{"compound": "SiO2", "space_group": "P6222", "method": "GGA-PBEsol", "energy relative to the P6322 structure [meV/atom]": -16.61}